Computed values

ZnSr₂N₂ [I4/mmm]
functional: DFT (r2SCAN)
relative change in cell parameter a (%) for a relative volume change of 1%: 0.39
percentage lattice strain Δc/c at 1% volume dilatation: 0.22

CdAs₂ [I4₁22]
functional: r²SCAN+rVV10
relative change in cell parameter a (%) for a relative volume change of 1%: 0.42
percentage lattice strain Δc/c at 1% volume dilatation: 0.16

YZn3N3 [P63/mmc]
functional: DFT (r2SCAN)
relative change in cell parameter a (%) for a relative volume change of 1%: 0.31
percentage lattice strain Δc/c at 1% volume dilatation: 0.37

La₃SbO₇ [Cmcm]
functional: DFT (r2SCAN)
relative change in cell parameter a (%) for a relative volume change of 1%: 0.13
relative change in lattice constant b (%) for a volume expansion of 1%: 0.53
percentage lattice strain Δc/c at 1% volume dilatation: 0.34

Mg₁₇Ba₂ [R-3m]
functional: DFT (r2SCAN)
relative change in cell parameter a (%) for a relative volume change of 1%: 0.34
percentage lattice strain Δc/c at 1% volume dilatation: 0.32

VMnBiO₅ [P-1]
functional: r²SCAN+U
relative change in cell parameter a (%) for a relative volume change of 1%: 0.33
relative change in lattice constant b (%) for a volume expansion of 1%: 0.29
percentage lattice strain Δc/c at 1% volume dilatation: 0.35

Ge₃F₈ [P2₁/c]
functional: r²SCAN+rVV10
relative change in cell parameter a (%) for a relative volume change of 1%: 0.56
relative change in lattice constant b (%) for a volume expansion of 1%: 0.26
percentage lattice strain Δc/c at 1% volume dilatation: 0.27

CoAs2O6 [P-31m]
functional: r²SCAN+U
relative change in cell parameter a (%) for a relative volume change of 1%: 0.20
percentage lattice strain Δc/c at 1% volume dilatation: 0.60

CuSrAs [P6₃/mmc]
functional: DFT (r2SCAN)
relative change in cell parameter a (%) for a relative volume change of 1%: 0.25
percentage lattice strain Δc/c at 1% volume dilatation: 0.49

Sb3AsS6 [Pmc21]
functional: r²SCAN+rVV10
relative change in cell parameter a (%) for a relative volume change of 1%: 0.04
relative change in lattice constant b (%) for a volume expansion of 1%: 0.37
percentage lattice strain Δc/c at 1% volume dilatation: 0.59

CaB₅O₇F₃ [Cmc2₁]
functional: DFT (r2SCAN)
relative change in cell parameter a (%) for a relative volume change of 1%: 0.18
relative change in lattice constant b (%) for a volume expansion of 1%: 0.34
percentage lattice strain Δc/c at 1% volume dilatation: 0.48

Sr6BiAl(BO3)6 [R-3]
functional: DFT (r2SCAN)
relative change in cell parameter a (%) for a relative volume change of 1%: 0.41
percentage lattice strain Δc/c at 1% volume dilatation: 0.18

Sn₆Ru₄Y [I-42m]
functional: DFT (r2SCAN)
relative change in cell parameter a (%) for a relative volume change of 1%: 0.35
percentage lattice strain Δc/c at 1% volume dilatation: 0.31

BeSiAsP [Cc]
functional: DFT (r2SCAN)
relative change in cell parameter a (%) for a relative volume change of 1%: 0.34
relative change in lattice constant b (%) for a volume expansion of 1%: 0.34
percentage lattice strain Δc/c at 1% volume dilatation: 0.32

ZrGa2-type Al₂Ti
functional: DFT (r2SCAN)
relative change in cell parameter a (%) for a relative volume change of 1%: 0.33
relative change in lattice constant b (%) for a volume expansion of 1%: 0.32
percentage lattice strain Δc/c at 1% volume dilatation: 0.35

orthorhombic PbO
functional: r²SCAN+rVV10
relative change in cell parameter a (%) for a relative volume change of 1%: 0.58
relative change in lattice constant b (%) for a volume expansion of 1%: 0.39
percentage lattice strain Δc/c at 1% volume dilatation: 0.04

Ta₂Zr₃C₅ [R-3m]
functional: DFT (r2SCAN)
relative change in cell parameter a (%) for a relative volume change of 1%: 0.34
percentage lattice strain Δc/c at 1% volume dilatation: 0.33

Al₃Sc₉N₂ [P-3m1]
functional: DFT (r2SCAN)
relative change in cell parameter a (%) for a relative volume change of 1%: 0.33
percentage lattice strain Δc/c at 1% volume dilatation: 0.33

MoYB₄ [Pbam]
functional: DFT (r2SCAN)
relative change in cell parameter a (%) for a relative volume change of 1%: 0.32
relative change in lattice constant b (%) for a volume expansion of 1%: 0.32
percentage lattice strain Δc/c at 1% volume dilatation: 0.36

Ca3Ga4O9 [Cmm2]
functional: DFT (r2SCAN)
relative change in cell parameter a (%) for a relative volume change of 1%: 0.28
relative change in lattice constant b (%) for a volume expansion of 1%: 0.37
percentage lattice strain Δc/c at 1% volume dilatation: 0.34

T′-PdLa₂O₄
functional: DFT (r2SCAN)
relative change in cell parameter a (%) for a relative volume change of 1%: 0.24
percentage lattice strain Δc/c at 1% volume dilatation: 0.51

ilmenite-type NiMnO3 [R-3]
functional: r²SCAN+U
relative change in cell parameter a (%) for a relative volume change of 1%: 0.30
percentage lattice strain Δc/c at 1% volume dilatation: 0.41

Hf₈C₅N₃ [R-3m]
functional: DFT (r2SCAN)
relative change in cell parameter a (%) for a relative volume change of 1%: 0.33
percentage lattice strain Δc/c at 1% volume dilatation: 0.33

Rh₄La₃Ge₄ [Immm]
functional: DFT (r2SCAN)
relative change in cell parameter a (%) for a relative volume change of 1%: 0.46
relative change in lattice constant b (%) for a volume expansion of 1%: 0.23
percentage lattice strain Δc/c at 1% volume dilatation: 0.30